Simulation summary

compound & case & theory & remark & result \\
\hline
the aqueous equilibrium [Mn(H2O)6]²⁺ + C6H4N3⁻ ⇌ [Mn(C6H4N3)(H2O)5]⁺ + H2O & ligand, in any protonation state: benzotriazole & PBE0-D3(BJ)/SMD//B3LYP-D4 with 12 explicit outer waters & the same calculation in ωB97M-V/SMD missed its lab check; the method's mean absolute error on like measurements is 2.2 log units & log10 of the binding constant at 25 °C 2.5 \\
reaction [Cu(H$_{2}$O)$_{4}$]⁺ + C$_{6}$H$_{4}$N$_{3}$⁻ ⇌ [Cu(C$_{6}$H$_{4}$N$_{3}$)(H$_{2}$O)] + 3 H$_{2}$O in aqueous solution & ligand, in any protonation state: benzotriazole & DLPNO-CCSD(T)/CBS//B3LYP-D4 plus ωB97M-V/SMD solvation with no outer waters & the same calculation in ωB97M-V/SMD missed its lab check; the method's mean absolute error on like measurements is 9.5 log units & log10 of the binding constant at 25 °C 16.1 \\
the aqueous equilibrium [Al(H2O)6]³⁺ + C2F3O2⁻ ⇌ [Al(C2F3O2)(H2O)5]²⁺ + H2O & ligand, in any protonation state: trifluoroacetate & LC-ωPBE-D3(BJ)/SMD//B3LYP-D4 with no outer waters & the same calculation in ωB97M-V/SMD missed its lab check; the method's mean absolute error on like measurements is 8.8 log units & log10 of the binding constant at 25 °C 6.5 \\
the aqueous equilibrium [Zn(C2H3O2)(H2O)5]⁺ + C2H3O2⁻ ⇌ [Zn(C2H3O2)2(H2O)4] + H2O & ligand, in any protonation state: acetate & PBE0-D3(BJ)/SMD//B3LYP-D4 with 12 explicit outer waters & the same calculation in ωB97M-V/SMD missed its lab check; the method's mean absolute error on like measurements is 2.2 log units & log10 of the binding constant at 25 °C 1.9 \\
ligand exchange reaction [Cu(H$_{2}$O)$_{6}$]²⁺ + N$_{2}$H$_{4}$ → [Cu(N$_{2}$H$_{4}$)(H$_{2}$O)$_{5}$]²⁺ + H$_{2}$O in water & ligand, in any protonation state: hydrazine & r2SCAN-D4/SMD//B3LYP-D4 with no outer waters & the same calculation in ωB97M-V/SMD missed its lab check; the method's mean absolute error on like measurements is 8.8 log units & log10 of the binding constant at 25 °C 10.2 \\
[Ru(NH$_{3}$)$_{5}$(H$_{2}$O)]³⁺(aq) + NH$_{3}$(aq) ⇌ [Ru(NH$_{3}$)$_{6}$]³⁺(aq) + H$_{2}$O & - & LC-ωPBE-D3(BJ)/SMD//B3LYP-D4 with no outer waters & the same calculation in ωB97M-V/SMD missed its lab check; the method's mean absolute error on like measurements is 8.8 log units & log10 of the binding constant at 25 °C 8.6 \\
stepwise complex formation equilibrium [MoCl$_{4}$(H$_{2}$O)$_{2}$] + Cl⁻ ⇌ [MoCl$_{5}$(H$_{2}$O)]⁻ + H$_{2}$O in aqueous medium & - & ωB97M-V/C-PCM//B3LYP-D4 with no outer waters & the same calculation in ωB97M-V/SMD missed its lab check & log10 of the binding constant at 25 °C 5.6 \\
solution-phase equilibrium C$_{2}$H$_{2}$N$_{3}$⁻ + [Zn(H$_{2}$O)$_{6}$]²⁺ ⇌ [Zn(C$_{2}$H$_{2}$N$_{3}$)(H$_{2}$O)$_{5}$]⁺ + H$_{2}$O (solvent: water) & ligand, in any protonation state: 1,2,4-triazole & ωB97M-V/SMD//B3LYP-D4 with 12 explicit outer waters & this method missed its lab check; the method's mean absolute error on like measurements is 1.8 log units & log10 of the binding constant at 25 °C 4.9; standard Gibbs energy of reaction at 25 °C -28.2 kJ/mol \\
[Ir(NH$_{3}$)$_{4}$(H$_{2}$O)$_{2}$]³⁺(aq) + NH$_{3}$(aq) ⇌ [Ir(NH$_{3}$)$_{5}$(H$_{2}$O)]³⁺(aq) + H$_{2}$O & - & ωB97M-V/C-PCM//B3LYP-D4 with no outer waters & the same calculation in ωB97M-V/SMD missed its lab check & log10 of the binding constant at 25 °C 12.4 \\
ligand exchange [Pb(H$_{2}$O)$_{6}$]²⁺ + C$_{3}$H$_{2}$O$_{4}$²⁻ ⇄ [Pb(C$_{3}$H$_{2}$O$_{4}$)(H$_{2}$O)$_{3}$]⁰ + 3 H$_{2}$O in aqueous medium & ligand, in any protonation state: malonate & r2SCAN-D4/SMD//B3LYP-D4 with no outer waters & the same calculation in ωB97M-V/SMD missed its lab check; the method's mean absolute error on like measurements is 8.8 log units & log10 of the binding constant at 25 °C 13.1 \\
reaction [Hg(NH$_{3}$)$_{3}$(H$_{2}$O)$_{2}$]²⁺ + NH$_{3}$ ⇌ [Hg(NH$_{3}$)$_{4}$]²⁺ + 2 H$_{2}$O in aqueous solution & - & PBE0-D3(BJ)/SMD//B3LYP-D4 with no outer waters & the same calculation in ωB97M-V/SMD missed its lab check; the method's mean absolute error on like measurements is 8.8 log units & log10 of the binding constant at 25 °C 5.2 \\
reaction [Cu(H$_{2}$O)$_{4}$]⁺ + C$_{4}$H$_{5}$NO$_{4}$²⁻ ⇌ [Cu(C$_{4}$H$_{5}$NO$_{4}$)(H$_{2}$O)]⁻ + 3 H$_{2}$O in aqueous solution & ligand, in any protonation state: L-aspartate & r2SCAN-D4/SMD//B3LYP-D4 with no outer waters & the same calculation in ωB97M-V/SMD missed its lab check; the method's mean absolute error on like measurements is 8.8 log units & log10 of the binding constant at 25 °C 14.8 \\
aqueous ligand exchange [Ce(H$_{2}$O)$_{8}$]³⁺ + C$_{2}$O$_{4}$²⁻ → [Ce(C$_{2}$O$_{4}$)(H$_{2}$O)$_{6}$]⁺ + 2 H$_{2}$O & ligand, in any protonation state: oxalate & r2SCAN-D4/SMD//B3LYP-D4 with no outer waters & the same calculation in ωB97M-V/SMD missed its lab check; the method's mean absolute error on like measurements is 8.8 log units; Ce's f orbital was held fixed, which can move it by several kJ/mol & log10 of the binding constant at 25 °C 14.5 \\
the aqueous equilibrium [Co(H2O)6]²⁺ + C3H10N2 ⇌ [Co(C3H10N2)(H2O)4]²⁺ + 2 H2O & ligand, in any protonation state: 1,3-diaminopropane & PBE0-D3(BJ)/SMD//B3LYP-D4 with no outer waters & the same calculation in ωB97M-V/SMD missed its lab check; the method's mean absolute error on like measurements is 8.8 log units & log10 of the binding constant at 25 °C 12.3 \\
ligand exchange reaction [Mn(H$_{2}$O)$_{6}$]²⁺ + C$_{6}$H$_{5}$N$_{3}$ → [Mn(C$_{6}$H$_{5}$N$_{3}$)(H$_{2}$O)$_{5}$]²⁺ + H$_{2}$O in water & ligand, in any protonation state: benzotriazole & ωB97M-V/SMD//B3LYP-D4 with no outer waters & this method missed its lab check; the method's mean absolute error on like measurements is 8.1 log units & log10 of the binding constant at 25 °C -0.8; standard Gibbs energy of reaction at 25 °C 4.4 kJ/mol \\
displacement of one H$_{2}$O from [Pt(H$_{2}$O)$_{4}$]²⁺(aq) by SO$_{4}$²⁻(aq) to form [Pt(SO$_{4}$)(H$_{2}$O)$_{3}$](aq) & ligand, in any protonation state: sulfate & PBE0-D3(BJ)/SMD//B3LYP-D4 with no outer waters & the same calculation in ωB97M-V/SMD missed its lab check; the method's mean absolute error on like measurements is 8.8 log units & log10 of the binding constant at 25 °C 16.9 \\
solution-phase equilibrium C$_{2}$H$_{3}$O$_{2}$⁻ + [Ga(C$_{2}$H$_{3}$O$_{2}$)(H$_{2}$O)$_{5}$]²⁺ ⇌ [Ga(C$_{2}$H$_{3}$O$_{2}$)$_{2}$(H$_{2}$O)$_{4}$]⁺ + H$_{2}$O (solvent: water) & ligand, in any protonation state: acetate & LC-ωPBE-D3(BJ)/SMD//B3LYP-D4 with no outer waters & the same calculation in ωB97M-V/SMD missed its lab check; the method's mean absolute error on like measurements is 8.8 log units & log10 of the binding constant at 25 °C 11.7 \\
aqueous complex formation ([Al(C$_{5}$H$_{7}$O$_{2}$)(H$_{2}$O)$_{4}$]^2+ + C$_{5}$H$_{7}$O$_{2}$^- = [Al(C$_{5}$H$_{7}$O$_{2}$)$_{2}$(H$_{2}$O)$_{2}$]^+ + 2 H$_{2}$O) & ligand, in any protonation state: acetylacetonate & r2SCAN-D4/SMD//B3LYP-D4 with no outer waters & the same calculation in ωB97M-V/SMD missed its lab check; the method's mean absolute error on like measurements is 8.8 log units & log10 of the binding constant at 25 °C 20.2 \\
solution-phase equilibrium C$_{3}$H$_{3}$N$_{2}$⁻ + [Co(H$_{2}$O)$_{6}$]²⁺ ⇌ [Co(C$_{3}$H$_{4}$N$_{2}$)(OH)(H$_{2}$O)$_{4}$]⁺ + H$_{2}$O (solvent: water) & ligand, in any protonation state: pyrazole & PBE0-D3(BJ)/SMD//B3LYP-D4 with 12 explicit outer waters & the same calculation in ωB97M-V/SMD missed its lab check; the method's mean absolute error on like measurements is 2.2 log units & log10 of the binding constant at 25 °C 9.1 \\
the aqueous equilibrium [Cu(H2O)6]²⁺ + C2H3N3 ⇌ [Cu(C2H3N3)(H2O)5]²⁺ + H2O & ligand, in any protonation state: 1,2,3-triazole & r2SCAN-D4/SMD//B3LYP-D4 with no outer waters & the same calculation in ωB97M-V/SMD missed its lab check; the method's mean absolute error on like measurements is 8.8 log units & log10 of the binding constant at 25 °C 4.3 \\
anation of [La(H$_{2}$O)$_{9}$]³⁺ by C$_{2}$H$_{3}$O$_{2}$⁻ in aqueous medium to yield [La(C$_{2}$H$_{3}$O$_{2}$)(H$_{2}$O)$_{8}$]²⁺ and H$_{2}$O & ligand, in any protonation state: acetate & ωB97M-V/SMD//B3LYP-D4 with no outer waters & this method missed its lab check; the method's mean absolute error on like measurements is 8.1 log units & log10 of the binding constant at 25 °C 5.6; standard Gibbs energy of reaction at 25 °C -31.9 kJ/mol \\
aqueous complex formation ([In(C$_{2}$H$_{4}$NO$_{2}$)(H$_{2}$O)$_{4}$]^2+ + C$_{2}$H$_{4}$NO$_{2}$^- = [In(C$_{2}$H$_{4}$NO$_{2}$)$_{2}$(H$_{2}$O)$_{2}$]^+ + 2 H$_{2}$O) & ligand, in any protonation state: glycinate & PBE0-D3(BJ)/SMD//B3LYP-D4 with 12 explicit outer waters & the same calculation in ωB97M-V/SMD missed its lab check; the method's mean absolute error on like measurements is 2.2 log units & log10 of the binding constant at 25 °C 8.7 \\
aqueous equilibrium [Mn(H2O)6]²⁺ + C2H4O7P2⁴⁻ ⇌ [Mn(C2H4O7P2)(H2O)4]²⁻ + 2 H2O & ligand, in any protonation state: 1-hydroxyethane-1,1-diphosphonate & r2SCAN-D4/SMD//B3LYP-D4 with no outer waters & the same calculation in ωB97M-V/SMD missed its lab check; the method's mean absolute error on like measurements is 8.8 log units & log10 of the binding constant at 25 °C 29.2 \\
formation of [In(C$_{7}$H$_{5}$O$_{3}$)(OH)(H$_{2}$O)$_{4}$]⁺ and H$_{2}$O from [In(H$_{2}$O)$_{6}$]³⁺ and C$_{7}$H$_{4}$O$_{3}$²⁻ in aqueous solution & ligand, in any protonation state: salicylate & PBE0-D3(BJ)/SMD//B3LYP-D4 with no outer waters & the same calculation in ωB97M-V/SMD missed its lab check; the method's mean absolute error on like measurements is 8.8 log units & log10 of the binding constant at 25 °C 30.9 \\